At the ωB97M-V//ωB97X-D3(BJ) level, the gas-phase reaction W(OH)3F3 + H2O → W(OH)4F2 + HF (remark: this method missed its lab check on transition metals' reaction enthalpies) shows an enthalpy of reaction at 298 K of 33.2 kJ mol⁻¹, a reaction Gibbs energy Δ<sub>r</sub>G at 100 °C and 1 bar of 33.0 kJ mol⁻¹, a reaction Gibbs energy Δ<sub>r</sub>G at 200 °C and 1 bar of 32.8 kJ mol⁻¹, a reaction Gibbs energy Δ<sub>r</sub>G at 300 °C and 1 bar of 32.4 kJ mol⁻¹ and a reaction Gibbs energy Δ<sub>r</sub>G at 400 °C and 1 bar of 31.9 kJ mol⁻¹.

At the CCSD(T)//ωB97X-D3(BJ) level, the gas-phase ligand exchange WH2Cl3 + BH3 → WH3Cl2 + BH2Cl (remark: not checked against measurements; a structure keeps a stray imaginary mode; strong spin-orbit coupling is left out) shows an enthalpy of reaction at 298 K of 7.3 kJ mol⁻¹.

According to PBE0-D3(BJ)//ωB97X-D3(BJ), the protolytic elimination of HBr from TiBr<sub>2</sub>Cl<sub>2</sub> + HCl to form TiBrCl<sub>3</sub> in the gas phase (remark: the same calculation in ωB97M-V missed its lab check on transition metals' reaction enthalpies) has an enthalpy of reaction at 298 K of 1.3 kJ mol⁻¹.

At the ωB97M-V//ωB97X-D3(BJ) level, the gas-phase oxidative addition NbCp(CO)3 + SiH2Cl2 → Nb(SiH2Cl)CpCl(CO)3 (remark: this method missed its lab check on transition metals' reaction enthalpies) shows an enthalpy of reaction at 298 K of -117.3 kJ mol⁻¹, a reaction Gibbs energy Δ<sub>r</sub>G at 100 °C and 1 bar of -49.0 kJ mol⁻¹, a reaction Gibbs energy Δ<sub>r</sub>G at 200 °C and 1 bar of -30.6 kJ mol⁻¹, a reaction Gibbs energy Δ<sub>r</sub>G at 300 °C and 1 bar of -12.4 kJ mol⁻¹ and a reaction Gibbs energy Δ<sub>r</sub>G at 400 °C and 1 bar of 5.7 kJ mol⁻¹.